Calculated properties

amorphous Ga-Zn oxide (Ga:Zn = 5:1), O atom (bonded to 4 Ga at 1.90 to 2.17 Å), defect-free, quenched sample 1 | LAK on r2SCAN geometries (remark: such values missed their lab check; a learned potential made the glass) | ¹⁷O quadrupolar coupling constant C_Q 2.60 MHz
gas-phase dissociation As(vinyl)⁺ → As⁺ + C2H3 | ωB97M-V//ωB97X-D3(BJ) (remark: not checked against measurements; an atom's spin-orbit lowering may be too small) | ΔE<sub>diss</sub>(0 K) 4.30 eV